Calculated properties

## BaCd2C3N6 (space group C2/m)
GGA-PBEsol results
mean distance from Cd to its 6 nearest neighbours: 2.378 Å
mean distance from Ba to its 6 nearest neighbours: 2.739 Å

## Cd2V2O7 (space group C2/m)
r²SCAN results
mean distance from Cd to its 6 nearest neighbours: 2.309 Å

## CaMg2CdO4 (space group Cmmm)
HSE results
mean distance from Cd to its 6 nearest neighbours: 2.273 Å